Relaxed structures from a DFT study of interstitial H near the interface of Si3N4 on GaN(1-100)

They can include metastable forms and reference structures, such as a clean host or a free molecule. Learned potentials proposed many of the starting structures, and made any amorphous part.

A periodic cell (Ga80H19N150Si50, charge +1), relaxed in r2SCAN:
299
Lattice="12.7344 0 0 0 10.3688 0 -0.7444 -0.0573 24.4299" pbc="T T T"
Ga 4.687 2.421 0.438
Ga 7.785 2.589 0.443
Ga 10.936 2.439 0.511
N 4.557 4.463 0.531
Ga 1.465 2.528 0.65
N 1.423 9.603 0.617
N 1.29 4.57 0.698
N 7.69 4.603 0.703
N 10.838 9.685 0.685
N 10.824 4.454 0.753
Ga 1.274 7.682 0.902
Ga 4.555 7.747 0.924
Ga 10.832 7.722 0.924
N 4.739 9.686 0.852
Ga 7.712 7.712 0.958
N 7.768 9.65 0.977
N 9.339 1.948 1.541
Ga 12.53 10.335 1.487
N 3.095 1.931 1.597
N 12.54 1.92 1.552
N 6.252 1.99 1.578
Ga 2.954 5.129 1.562
Ga 3.038 10.339 1.611
Ga 9.353 0.011 1.728
Ga 6.103 5.124 1.683
Ga 9.275 5.135 1.738
Ga 12.437 5.137 1.683
N 2.912 7.077 1.749
Ga 6.222 0.055 1.787
N 6.102 7.06 1.838
N 12.412 7.091 1.845
N 9.28 7.073 1.878
Ga 12.506 2.544 3.419
Ga 3.035 2.564 3.431
Ga 6.185 2.573 3.446
Ga 9.333 2.557 3.434
N 2.964 4.517 3.446
N 12.498 9.706 3.398
N 6.125 4.51 3.514
N 12.496 4.495 3.52
N 3 9.687 3.451
N 9.352 9.716 3.55
N 9.305 4.496 3.552
Ga 2.955 7.729 3.553
Ga 6.133 7.753 3.613
Ga 9.305 7.753 3.641
Ga 12.456 7.755 3.606
N 6.168 9.715 3.585
N 1.397 1.88 4.315
Ga 1.373 10.269 4.278
Ga 4.561 -0.011 4.432
N 4.588 1.939 4.412
N 7.76 1.935 4.411
N 10.937 1.933 4.393
Ga 1.371 5.191 4.353
Ga 4.538 5.158 4.43
Ga 10.951 10.354 4.414
Ga 10.904 5.144 4.459
Ga 7.715 5.158 4.46
N 1.351 7.146 4.48
N 4.526 7.107 4.496
N 7.71 7.108 4.531
N 10.895 7.096 4.535
Ga 7.762 10.357 4.467
Ga 1.379 1.881 6.205
N 1.373 9.798 6.224
Ga 4.577 2.585 6.255
Ga 7.748 2.573 6.266
Ga 10.925 2.567 6.25
N 4.546 4.536 6.28
N 7.722 4.518 6.29
N 10.916 4.516 6.302
N 1.385 4.782 6.276
Ga 10.879 7.746 6.338
Ga 1.362 7.776 6.305
Ga 4.567 7.763 6.311
Ga 7.72 7.754 6.343
N 4.571 9.71 6.258
N 7.752 9.709 6.284
N 10.925 9.697 6.252
H 1.427 3.781 6.399
Ga 6.163 0 7.171
N 2.994 1.902 7.194
N 9.346 1.933 7.194
N 12.506 1.882 7.2
N 6.152 1.953 7.209
Ga 9.302 5.145 7.232
Ga 6.148 5.165 7.23
Ga 12.462 5.216 7.234
Ga 3.029 5.251 7.248
N 2.961 7.186 7.233
N 12.499 7.158 7.228
Ga 3.022 10.281 7.223
Ga 9.339 10.35 7.18
Ga 12.466 10.266 7.236
N 6.13 7.117 7.25
N 9.3 7.096 7.252
Ga 2.978 2.599 9.042
N -0.211 4.499 9.028
N 2.986 4.548 9.049
N 2.963 9.717 9.043
N 6.15 9.733 8.977
N 9.345 9.687 8.986
Ga -0.192 2.547 9.061
Ga 6.165 2.602 9.072
Ga 9.342 2.559 9.055
N 6.146 4.543 9.064
N 9.292 4.505 9.066
Ga -0.25 7.734 9.076
Ga 9.282 7.732 9.086
Ga 2.956 7.769 9.082
Ga 6.134 7.777 9.083
N -0.187 9.683 9.057
Ga 4.579 0.048 9.891
Ga 7.755 -0.012 9.883
N 10.886 7.049 9.945
Ga 10.921 10.3 9.933
N 1.417 1.922 9.988
N 7.76 1.95 9.999
N 10.949 1.885 9.968
N 4.551 2.005 10.005
Ga 1.378 5.141 9.973
Ga 10.902 5.097 9.964
Ga 4.586 5.182 10.033
N 1.351 7.097 9.952
N 4.538 7.132 9.99
N 7.693 7.113 10.042
Ga 1.395 10.338 10.015
Ga 7.71 5.163 10.053
N 7.758 9.689 11.645
N 10.945 9.587 11.7
N 4.618 9.786 11.652
Ga 1.459 2.53 11.846
Ga 10.975 2.461 11.836
N 10.901 4.402 11.757
N 1.407 4.473 11.785
Ga 10.827 7.646 11.773
Ga 1.294 7.74 11.764
Ga 4.492 7.828 11.795
Ga 7.801 2.603 11.868
Ga 4.565 2.681 11.882
N 4.609 4.625 11.888
N 7.66 4.554 11.907
Ga 7.652 7.766 11.907
N 1.431 9.698 11.861
Ga 6.229 0.056 12.557
N -0.304 6.964 12.632
Ga 9.357 10.149 12.634
N -0.096 1.851 12.75
N 6.174 1.977 12.652
Ga -0.236 4.966 12.716
N 2.856 7.108 12.705
Ga 3.14 -0.027 12.778
N 9.383 1.739 12.791
Ga 9.332 4.964 12.797
Ga 2.942 5.176 12.772
N 9.27 6.946 12.772
Ga -0.23 10.248 12.766
N 6.004 7.375 12.94
N 3.034 1.934 12.976
Ga 6.125 5.307 13.054
H 6.164 2.156 13.659
N 3.842 9.174 14.148
H 11.96 9.895 14.15
Si 2.671 7.989 14.234
N 8.959 9.204 14.215
N -0.312 4.041 14.348
Si -0.297 7.422 14.303
N 9.298 3.886 14.373
N 3.166 4.351 14.417
Si 5.455 8.565 14.37
N 6.368 9.983 14.38
Si 9.58 2.196 14.516
Si -0.104 2.382 14.463
Si 9.279 7.548 14.454
N 1.057 8.454 14.611
Si 2.912 2.665 14.653
N 6.023 5.001 14.994
N 10.884 7.52 14.968
N 11.167 1.779 15.127
Si 7.874 10.049 15.195
N 1.402 2.145 15.393
N 0.294 6.283 15.411
Si 4.479 4.424 15.525
N 8.428 6.328 15.496
H 11.17 0.865 15.567
N 8.579 1.237 15.63
N 2.878 7.147 15.688
N 4.276 2.652 15.8
N 5.574 7.577 15.757
Si 9.181 4.687 15.86
Si -0.357 4.824 15.85
Si 6.767 6.315 16.04
H 10.941 7.301 15.956
Si 1.276 7.439 16.093
H 7.327 3.519 16.446
N 10.78 4.852 16.513
N 7.686 9.049 16.553
Si 4.194 7.114 16.693
H 6.707 8.821 16.704
N 2.23 0.105 16.889
N 8.249 3.567 16.882
N 4.263 5.37 16.986
Si 1.619 1.752 17.14
H 1.592 4.864 17.111
N 0.649 4.506 17.232
Si 8.647 1.89 17.302
Si 4.427 2.235 17.466
N 0.793 8.016 17.566
H 9.907 9.769 17.574
Si 1.038 9.717 17.844
N 6.614 6.256 17.897
N 12.044 9.947 17.934
N 4.787 0.594 18.023
Si 8.535 9.469 17.953
N 2.851 2.516 18.136
Si 10.863 5.344 18.123
N 3.843 8.095 18.079
Si 3.431 9.839 18.096
N 5.625 3.286 18.232
Si 5.374 5.087 18.248
N 7.741 0.669 18.31
N 0.235 2.003 18.266
N 10.101 2.12 18.275
N 10.9 7.039 18.296
Si 12.079 8.212 18.464
Si 11.5 1.048 18.7
Si 0.372 3.703 18.722
H 2.324 6.197 18.86
Si 6.211 0.271 19.027
N 9.332 5.133 18.973
N 8.461 8.079 18.966
N 11.579 4.226 19.242
N 2.086 9.845 19.232
Si 6.86 7.506 19.275
Si 9.964 3.523 19.409
Si 9.536 6.841 19.387
Si 3.417 6.995 19.41
N 6.041 9.002 19.411
N 4.757 5.846 19.704
Si 5.8 2.77 19.901
Si 2.764 2.88 19.857
N 1.572 4.164 19.914
H 7.512 4.353 19.889
N -0.15 8.358 20.074
H 5.318 8.926 20.122
N 11.041 0.45 20.356
N 6.018 1.173 20.507
N 4.317 3.261 20.502
Si 1.48 8.924 20.51
N 6.962 3.84 20.583
N 2.821 7.832 20.812
N 9.454 2.831 20.931
N 2.114 1.806 20.998
H 12.074 3.35 20.952
N 9.98 6.883 21.006
N 6.881 7.21 21.001
Si 4.777 4.795 21.109
H 10.697 6.18 21.208
Si 11.869 9.499 21.161
H 7.035 6.253 21.283
H 2.762 1.119 21.358
Si 10.62 1.704 21.548
N -0.635 2.527 21.545
Si 1.747 4.973 21.46
N 0.692 9.778 21.8
Si 8.027 3.232 21.872
N 3.347 5.21 21.876
Si 0.957 2.312 22.146
Si 5.888 1.007 22.29
N 1.152 6.384 22.354
Si 9.783 7.822 22.382
Si 6.932 8.258 22.433
H 11.557 3.886 22.474
Si 2.616 7.444 22.498
N 10.979 9.054 22.534
N 8.51 9.026 22.636
N 1.215 3.91 22.663
N 5.576 4.837 22.688
N 5.737 9.581 22.664
N 7.12 2.099 22.904
N 8.443 4.6 22.858
N 11.446 4.832 22.865
N 2.683 9.175 23.111
N 10.14 1.318 23.192
N 4.429 1.252 23.301
Si 0.325 5.187 23.419
Si 4.07 5.286 23.428
Si 9.826 10.017 23.375
Si 1.209 10.072 23.374
Si 6.987 5.329 23.522
Si 4.183 9.917 23.522
N 1.016 1.38 23.561
Si 9.946 5.153 23.575
N 6.889 7.026 23.647
N 9.89 6.815 23.731
N 3.738 6.917 23.68
H 0.014 6.81 24.082
H 6.965 9.849 24.42

A periodic cell (Ga80H19N150Si50, charge +1), relaxed in r2SCAN:
299
Lattice="12.7344 0 0 0 10.3688 0 -0.7444 -0.0573 24.4299" pbc="T T T"
Ga 4.68 2.422 0.438
Ga 7.788 2.591 0.439
Ga 10.939 2.44 0.516
N 4.553 4.464 0.529
N 1.416 9.604 0.612
Ga 1.459 2.529 0.65
N 1.286 4.571 0.698
N 7.691 4.602 0.702
N 10.842 9.687 0.69
N 10.824 4.456 0.754
Ga 1.268 7.684 0.898
Ga 4.55 7.747 0.926
Ga 10.833 7.724 0.926
N 4.731 9.688 0.858
Ga 7.714 7.711 0.955
N 7.773 9.65 0.97
N 9.338 1.949 1.541
Ga 12.534 10.334 1.509
N 3.091 1.933 1.598
N 12.54 1.919 1.555
N 6.252 1.994 1.576
Ga 2.946 5.131 1.561
Ga 3.017 10.341 1.61
Ga 9.357 0.012 1.728
Ga 6.102 5.12 1.674
Ga 9.275 5.135 1.738
Ga 12.437 5.142 1.692
N 2.907 7.079 1.747
Ga 6.227 0.059 1.769
N 6.101 7.055 1.833
N 12.411 7.099 1.849
N 9.279 7.074 1.878
Ga 12.513 2.544 3.426
Ga 3.009 2.566 3.433
Ga 6.191 2.576 3.441
Ga 9.341 2.558 3.434
N 2.97 4.52 3.446
N 2.947 9.689 3.449
N 12.521 9.722 3.419
N 6.117 4.513 3.516
N 12.488 4.493 3.517
N 9.355 9.716 3.549
N 9.301 4.496 3.552
Ga 2.912 7.733 3.55
Ga 6.147 7.747 3.603
Ga 9.313 7.754 3.641
Ga 12.469 7.763 3.614
N 6.191 9.702 3.566
Ga 4.546 10.267 4.344
N 1.399 1.941 4.37
N 4.589 1.88 4.36
N 7.757 1.94 4.413
N 10.933 1.929 4.393
Ga 1.362 5.145 4.402
Ga 4.529 5.214 4.375
Ga 1.361 10.357 4.37
Ga 10.96 10.35 4.419
Ga 7.772 -0.007 4.461
Ga 10.906 5.147 4.459
Ga 7.717 5.155 4.46
N 1.344 7.099 4.483
N 7.714 7.102 4.529
N 10.899 7.101 4.536
N 4.519 7.161 4.49
Ga 4.575 1.895 6.244
Ga 1.377 2.574 6.227
N 1.347 9.704 6.216
Ga 7.756 2.58 6.262
Ga 10.933 2.56 6.254
N 1.384 4.526 6.261
N 7.714 4.526 6.299
N 10.909 4.507 6.294
N 4.546 4.797 6.288
Ga 10.904 7.744 6.345
Ga 1.334 7.752 6.295
Ga 4.538 7.787 6.32
Ga 7.746 7.753 6.334
N 7.782 9.7 6.272
N 10.95 9.703 6.261
N 4.543 9.804 6.264
H 4.534 3.793 6.385
N -0.197 1.93 7.186
N 2.945 1.903 7.198
N 6.186 1.904 7.225
N 9.342 1.933 7.194
Ga 9.32 5.144 7.233
Ga 12.506 5.139 7.202
Ga 2.899 5.245 7.244
N 12.503 7.093 7.225
N 2.936 7.182 7.231
Ga -0.212 10.345 7.194
Ga 2.874 10.284 7.22
Ga 6.226 10.284 7.208
Ga 9.369 10.349 7.18
Ga 6.193 5.244 7.262
N 9.309 7.095 7.252
N 6.134 7.183 7.253
Ga 2.981 2.599 9.044
N -0.213 4.492 9.034
N 2.979 4.548 9.047
N -0.183 9.689 9.025
N 2.953 9.717 9.04
N 6.154 9.727 9.009
N 9.342 9.687 8.985
Ga -0.196 2.543 9.054
Ga 6.162 2.607 9.081
Ga 9.347 2.56 9.056
N 9.292 4.505 9.067
N 6.145 4.55 9.059
Ga -0.247 7.731 9.05
Ga 9.285 7.732 9.085
Ga 2.944 7.769 9.079
Ga 6.136 7.78 9.11
Ga 4.564 0.05 9.887
Ga 7.768 -0.005 9.896
N 10.889 7.053 9.941
Ga 10.934 10.293 9.919
N 1.418 1.92 9.989
N 10.947 1.879 9.969
N 4.553 2.007 10.005
N 7.758 1.956 9.998
Ga 1.366 5.137 9.978
Ga 10.909 5.1 9.958
Ga 4.574 5.185 10.026
N 1.345 7.096 9.952
N 4.531 7.134 9.988
N 7.697 7.109 10.046
Ga 1.382 10.335 10.015
Ga 7.716 5.16 10.06
N 4.613 9.788 11.648
N 10.946 9.588 11.694
N 7.759 9.69 11.651
Ga 1.456 2.529 11.843
Ga 10.974 2.46 11.833
N 10.899 4.402 11.754
N 1.404 4.472 11.789
Ga 10.829 7.647 11.768
Ga 1.288 7.739 11.762
Ga 4.485 7.83 11.797
Ga 7.801 2.603 11.873
Ga 4.563 2.682 11.886
N 4.606 4.626 11.883
N 7.659 4.553 11.91
Ga 7.654 7.767 11.912
N 1.427 9.697 11.862
Ga 6.225 0.056 12.556
N -0.307 6.963 12.634
Ga 9.363 10.149 12.635
N 6.172 1.977 12.652
Ga -0.239 4.965 12.717
N 2.852 7.108 12.704
Ga 3.135 -0.027 12.777
N 9.383 1.739 12.791
N -0.098 1.851 12.75
Ga 9.334 4.965 12.798
Ga 2.939 5.176 12.772
N 9.271 6.946 12.772
Ga -0.233 10.248 12.766
N 6.001 7.376 12.938
N 3.032 1.934 12.976
Ga 6.121 5.309 13.053
H 6.162 2.154 13.66
N 3.84 9.174 14.146
H 11.952 9.893 14.148
Si 2.668 7.989 14.233
N 8.959 9.204 14.216
N -0.316 4.041 14.349
Si -0.299 7.422 14.303
N 9.296 3.886 14.373
N 3.166 4.351 14.416
Si 5.452 8.566 14.37
N 6.366 9.983 14.379
Si 9.579 2.196 14.517
Si -0.106 2.382 14.463
Si 9.279 7.548 14.454
N 1.054 8.455 14.612
Si 2.91 2.666 14.652
N 6.021 5.002 14.992
N 10.883 7.52 14.97
N 11.166 1.778 15.128
Si 7.873 10.05 15.194
N 1.4 2.146 15.393
N 0.293 6.283 15.412
Si 4.478 4.425 15.525
N 8.426 6.329 15.496
H 11.169 0.864 15.567
N 8.577 1.237 15.63
N 2.876 7.148 15.687
N 4.275 2.652 15.801
N 5.572 7.578 15.756
Si 9.18 4.688 15.86
Si -0.359 4.824 15.851
Si 6.765 6.316 16.04
H 10.94 7.301 15.958
Si 1.274 7.44 16.094
H 7.325 3.52 16.446
N 10.778 4.853 16.514
N 7.683 9.05 16.552
Si 4.192 7.114 16.693
H 6.705 8.824 16.703
N 2.228 0.106 16.888
N 8.247 3.567 16.882
N 4.262 5.371 16.985
Si 1.617 1.753 17.139
H 1.59 4.865 17.111
N 0.647 4.506 17.233
Si 8.645 1.891 17.302
Si 4.426 2.236 17.466
N 0.791 8.016 17.566
H 9.905 9.769 17.573
Si 1.036 9.718 17.843
N 6.612 6.257 17.896
N 12.042 9.948 17.934
N 4.785 0.594 18.023
Si 8.533 9.469 17.952
N 2.85 2.517 18.136
Si 10.861 5.345 18.124
N 3.841 8.096 18.079
Si 3.428 9.84 18.096
N 5.623 3.287 18.233
Si 5.372 5.088 18.248
N 7.739 0.67 18.31
N 0.233 2.003 18.266
N 10.099 2.12 18.275
N 10.898 7.039 18.297
Si 12.077 8.212 18.464
Si 11.498 1.049 18.7
Si 0.37 3.704 18.722
H 2.322 6.198 18.861
Si 6.208 0.272 19.027
N 9.33 5.134 18.974
N 8.459 8.08 18.966
N 11.577 4.227 19.243
N 2.084 9.847 19.231
Si 6.858 7.507 19.274
Si 9.962 3.523 19.409
Si 9.534 6.842 19.387
Si 3.415 6.997 19.41
N 6.039 9.002 19.411
N 4.756 5.847 19.704
Si 5.798 2.77 19.901
Si 2.762 2.882 19.857
N 1.57 4.166 19.914
H 7.511 4.353 19.888
N -0.152 8.358 20.074
H 5.315 8.926 20.121
N 11.039 0.45 20.356
N 6.016 1.174 20.508
N 4.315 3.263 20.502
Si 1.478 8.925 20.51
N 6.961 3.84 20.583
N 2.82 7.833 20.812
N 9.453 2.831 20.932
N 2.112 1.808 20.998
H 12.072 3.351 20.953
N 9.977 6.884 21.007
N 6.88 7.211 21
Si 4.775 4.797 21.109
H 10.693 6.18 21.209
Si 11.867 9.499 21.161
H 7.037 6.255 21.283
H 2.759 1.119 21.356
Si 10.619 1.704 21.549
N -0.636 2.527 21.545
Si 1.744 4.976 21.46
N 0.69 9.781 21.798
Si 8.026 3.232 21.872
N 3.345 5.213 21.875
Si 0.956 2.315 22.146
Si 5.886 1.007 22.291
N 1.15 6.386 22.354
Si 9.782 7.823 22.384
Si 6.931 8.26 22.433
H 11.554 3.887 22.473
Si 2.614 7.445 22.498
N 10.979 9.054 22.534
N 8.509 9.028 22.639
N 1.212 3.912 22.663
N 5.574 4.838 22.688
N 5.734 9.581 22.665
N 7.118 2.099 22.904
N 8.442 4.6 22.858
N 11.444 4.833 22.863
N 2.679 9.177 23.111
N 10.139 1.319 23.194
N 4.428 1.252 23.304
Si 0.322 5.189 23.419
Si 4.067 5.288 23.426
Si 9.829 10.018 23.379
Si 1.205 10.074 23.373
Si 6.986 5.329 23.52
Si 4.178 9.917 23.524
N 1.016 1.383 23.561
Si 9.945 5.154 23.577
N 6.888 7.026 23.645
N 9.888 6.816 23.733
N 3.737 6.919 23.681
H 0.005 6.808 24.082
H 6.979 9.847 24.412

A periodic cell (Ga80H19N150Si50, charge +1), relaxed in r2SCAN:
299
Lattice="12.7344 0 0 0 10.3688 0 -0.7444 -0.0573 24.4299" pbc="T T T"
Ga 4.679 2.422 0.443
Ga 7.778 2.591 0.445
Ga 10.93 2.439 0.512
N 4.552 4.466 0.531
N 1.419 9.609 0.619
Ga 1.458 2.531 0.651
N 10.812 4.456 0.744
N 1.285 4.577 0.695
N 7.683 4.606 0.704
N 10.836 9.691 0.69
Ga 1.27 7.689 0.901
Ga 10.825 7.728 0.924
Ga 4.549 7.753 0.928
N 4.729 9.692 0.86
Ga 7.706 7.715 0.962
N 7.761 9.653 0.982
N 12.534 1.923 1.55
N 9.333 1.951 1.541
Ga 12.532 10.338 1.503
N 3.086 1.935 1.601
N 6.245 1.994 1.582
Ga 2.952 5.136 1.556
Ga 3.025 10.343 1.629
Ga 9.349 0.014 1.732
Ga 6.096 5.128 1.685
Ga 9.267 5.137 1.735
Ga 12.418 5.146 1.658
Ga 6.214 0.059 1.794
N 2.906 7.085 1.754
N 6.095 7.064 1.842
N 12.406 7.101 1.845
N 9.275 7.076 1.878
Ga 12.506 2.534 3.419
Ga 3.015 2.559 3.437
Ga 9.328 2.556 3.435
N 2.953 4.523 3.445
N 12.515 9.727 3.416
Ga 6.174 2.575 3.452
N 6.115 4.515 3.518
N 9.295 4.496 3.55
N 12.459 4.49 3.486
N 2.975 9.707 3.472
Ga 2.942 7.751 3.557
Ga 6.126 7.76 3.617
Ga 9.301 7.756 3.642
Ga 12.456 7.781 3.604
N 6.161 9.72 3.591
N 9.349 9.717 3.553
Ga 1.314 5.208 4.266
Ga 4.549 -0.008 4.44
N 1.385 1.926 4.364
N 4.58 1.945 4.417
N 7.753 1.937 4.412
N 10.928 1.93 4.391
Ga 10.893 5.149 4.445
Ga 4.533 5.175 4.427
Ga 1.369 10.338 4.365
Ga 10.953 10.35 4.419
Ga 7.758 -0.011 4.47
Ga 7.709 5.16 4.459
N 1.341 7.123 4.472
N 4.516 7.12 4.5
N 7.706 7.108 4.531
N 10.896 7.099 4.531
H 2.397 4.225 5.758
Ga 1.345 2.431 6.243
N 1.484 4.461 6.176
N 1.375 9.709 6.228
Ga 10.922 2.544 6.251
Ga 4.574 2.569 6.269
Ga 7.747 2.567 6.266
N 4.535 4.535 6.286
N 7.731 4.515 6.29
N 10.942 4.5 6.286
Ga 10.903 7.74 6.336
Ga 1.372 7.753 6.296
Ga 4.558 7.775 6.316
Ga 7.725 7.754 6.342
N 4.547 9.722 6.271
N 7.753 9.707 6.286
N 10.95 9.693 6.261
Ga 6.154 -0.007 7.17
N 2.965 1.935 7.19
N 6.154 1.949 7.213
N 9.342 1.925 7.193
N 12.511 1.904 7.201
Ga 9.315 5.143 7.227
Ga 6.157 5.165 7.229
Ga 12.469 5.162 7.238
N -0.206 7.082 7.212
N 2.958 7.148 7.239
N 6.129 7.117 7.247
N 9.314 7.092 7.245
Ga -0.205 10.312 7.196
Ga 2.957 10.342 7.187
Ga 9.352 10.338 7.176
Ga 3.069 5.247 7.344
Ga 2.985 2.577 9.046
N -0.182 4.48 9.022
N -0.178 9.676 9.027
N 2.963 9.727 9.02
N 6.155 9.729 8.977
N 9.349 9.68 8.983
Ga -0.19 2.523 9.064
Ga 9.348 2.549 9.053
Ga 6.169 2.597 9.075
N 2.998 4.532 9.098
N 6.152 4.541 9.064
N 9.306 4.498 9.059
Ga -0.234 7.726 9.055
Ga 9.29 7.727 9.08
Ga 2.96 7.785 9.078
Ga 6.141 7.775 9.082
Ga 4.577 0.041 9.881
Ga 7.761 -0.017 9.879
N 10.9 7.042 9.933
Ga 10.935 10.286 9.916
N 1.419 1.912 9.995
N 7.766 1.946 9.998
N 10.951 1.874 9.971
N 4.559 1.999 10.012
Ga 1.386 5.141 9.993
Ga 10.914 5.093 9.957
Ga 7.721 5.157 10.05
N 1.358 7.095 9.95
N 4.541 7.132 9.988
N 7.702 7.107 10.037
Ga 1.397 10.327 10.006
Ga 4.606 5.183 10.055
N 7.763 9.684 11.641
N 4.62 9.783 11.646
N 10.912 4.396 11.749
N 10.951 9.582 11.69
Ga 1.463 2.523 11.849
Ga 10.98 2.452 11.836
N 1.41 4.468 11.795
Ga 10.835 7.641 11.764
Ga 1.297 7.738 11.764
Ga 4.495 7.827 11.796
Ga 7.807 2.597 11.868
Ga 4.571 2.674 11.886
N 7.668 4.549 11.904
N 4.619 4.62 11.901
Ga 7.657 7.762 11.903
N 1.434 9.694 11.858
Ga 6.232 0.051 12.551
N -0.3 6.959 12.631
Ga 9.364 10.144 12.627
N 6.181 1.972 12.653
Ga -0.232 4.962 12.721
N 2.86 7.105 12.705
Ga 3.143 -0.031 12.774
N 9.389 1.733 12.79
N -0.093 1.846 12.753
Ga 9.34 4.96 12.792
Ga 2.947 5.173 12.779
N 9.277 6.941 12.766
Ga -0.227 10.243 12.762
N 6.01 7.371 12.938
N 3.038 1.93 12.979
Ga 6.133 5.304 13.06
H 6.173 2.147 13.661
N 3.846 9.172 14.145
H 11.955 9.887 14.142
Si 2.673 7.987 14.233
N 8.963 9.201 14.21
Si -0.294 7.42 14.3
N 9.303 3.884 14.369
N -0.314 4.038 14.351
N 3.167 4.349 14.422
Si 9.283 7.545 14.449
Si 5.458 8.563 14.368
N 6.372 9.98 14.376
Si 9.584 2.192 14.515
Si -0.103 2.379 14.465
N 1.059 8.453 14.609
Si 2.914 2.663 14.655
N 6.026 4.999 14.998
N 10.887 7.516 14.965
N 11.169 1.774 15.13
Si 7.878 10.047 15.191
N 1.403 2.144 15.395
N 0.297 6.281 15.409
Si 4.481 4.423 15.528
N 8.429 6.327 15.492
H 11.172 0.861 15.569
N 8.581 1.235 15.628
N 2.879 7.148 15.689
N 4.278 2.651 15.803
N 5.575 7.576 15.756
Si 9.183 4.686 15.856
Si -0.357 4.824 15.851
Si 6.769 6.315 16.042
H 10.943 7.297 15.954
Si 1.276 7.439 16.093
H 7.327 3.519 16.441
N 10.78 4.853 16.513
N 7.689 9.047 16.549
Si 4.195 7.114 16.694
H 6.71 8.821 16.699
N 2.229 0.106 16.89
N 8.249 3.566 16.877
N 4.264 5.371 16.987
Si 1.618 1.752 17.141
H 1.592 4.865 17.113
N 0.648 4.506 17.233
Si 8.646 1.89 17.3
Si 4.427 2.236 17.469
N 0.791 8.017 17.565
H 9.906 9.77 17.576
Si 1.037 9.718 17.844
N 6.614 6.258 17.898
N 12.043 9.949 17.934
N 4.785 0.594 18.026
Si 8.534 9.469 17.951
N 2.851 2.517 18.137
Si 10.861 5.345 18.123
N 3.843 8.096 18.08
Si 3.429 9.84 18.098
N 5.624 3.287 18.234
Si 5.374 5.089 18.25
N 7.739 0.669 18.308
N 0.233 2.004 18.266
N 10.099 2.121 18.275
N 10.898 7.04 18.296
Si 12.077 8.213 18.464
Si 11.498 1.05 18.7
Si 0.369 3.705 18.722
H 2.323 6.2 18.862
Si 6.209 0.272 19.029
N 9.329 5.135 18.972
N 8.459 8.082 18.967
N 11.576 4.227 19.242
N 2.084 9.847 19.233
Si 6.858 7.508 19.278
Si 9.961 3.524 19.409
Si 9.534 6.843 19.387
Si 3.416 6.998 19.412
N 6.04 9.003 19.414
N 4.757 5.849 19.705
Si 5.796 2.771 19.903
Si 2.76 2.883 19.858
N 1.569 4.167 19.913
H 7.508 4.356 19.89
N -0.152 8.361 20.075
H 5.317 8.928 20.127
N 11.039 0.453 20.357
N 6.016 1.175 20.509
N 4.314 3.264 20.503
Si 1.478 8.927 20.512
N 6.957 3.843 20.584
N 2.821 7.836 20.813
N 9.449 2.833 20.931
N 2.109 1.809 20.997
H 12.069 3.351 20.952
N 9.978 6.887 21.006
N 6.88 7.213 21.004
Si 4.775 4.798 21.11
H 10.698 6.188 21.207
Si 11.867 9.502 21.163
H 7.043 6.257 21.286
H 2.754 1.119 21.356
Si 10.616 1.706 21.549
N -0.64 2.531 21.548
Si 1.744 4.978 21.458
N 0.689 9.78 21.802
Si 8.021 3.234 21.873
N 3.344 5.215 21.875
Si 0.953 2.317 22.146
Si 5.883 1.01 22.293
N 1.148 6.389 22.351
Si 9.779 7.827 22.382
Si 6.928 8.262 22.437
H 11.552 3.889 22.474
Si 2.612 7.448 22.5
N 10.975 9.058 22.534
N 8.505 9.03 22.639
N 1.211 3.915 22.66
N 5.571 4.841 22.69
N 5.732 9.584 22.668
N 7.115 2.103 22.906
N 8.435 4.606 22.854
N 11.441 4.837 22.862
N 2.679 9.179 23.113
N 10.134 1.321 23.193
N 4.425 1.256 23.305
Si 0.32 5.193 23.415
Si 4.064 5.289 23.428
Si 9.823 10.02 23.378
Si 1.206 10.076 23.378
Si 6.981 5.333 23.523
Si 4.177 9.922 23.529
N 1.013 1.385 23.561
Si 9.938 5.157 23.569
N 9.885 6.82 23.73
N 3.731 6.919 23.684
N 6.883 7.03 23.65
H 0.012 6.816 24.081
H 6.958 9.853 24.426
